According to HSE06 on r2SCAN geometries, a Ga atom (neighbours O at 1.84, 1.90, 1.96, 2.00 and 2.07 Å; nearest metal Zn at 2.94 Å; 2.48 Å from the defect) at interstitial H (charge +1; as a hydroxyl; nearest metals Ga at 2.5 Å, Zn at 2.6 Å, Zn at 2.7 Å, In at 2.7 Å and Zn at 3.1 Å) in amorphous InGaZnO4 (remark: such values missed their lab check; a learned potential made the glass) has a ⁷¹Ga NMR quadrupolar coupling parameter C_Q of -12.7 MHz and an EFG asymmetry parameter η of 0.61. At the HSE06 on r2SCAN geometries level, a Ga atom (bonded to 4 O at 1.81 to 1.89 Å) in amorphous InGaZnO_x (In/Ga/Zn molar ratio 1/2/1) (defect-free, quenched sample 1) (remark: such values missed their lab check; a learned potential made the glass) shows a ⁷¹Ga NMR quadrupolar coupling parameter C_Q of 22.7 MHz.